1. a-InGaZnO<sub>4</sub> (low density, 5.53 g/cc), O atom (neighbours Zn at 1.89 Å (which has 4 O), In at 2.18 Å (5 O), In at 2.20 Å (5 O), In at 2.24 Å (6 O); 2.63 Å from the defect) at interstitial H (charge -1; as H on metal; nearest metals In at 1.8 Å, In at 2.3 Å, Ga at 3.2 Å, Zn at 3.5 Å and Ga at 3.5 Å): HSE06 ΔSCF on r²SCAN geometries (remark: not checked against measurements; a learned potential made the glass; usually not the lowest form at this charge; without the cell's charged background, about 0.2 eV higher per unit of positive charge) O 1s binding energy relative to the average for oxygen in the defect-free film -0.77 eV